Computed values

At the HLE16 level, triclinic AlGa₃O₁₂Y₄ (P-1, triclinic) shows a conduction-band effective mass of 0.62 m₀.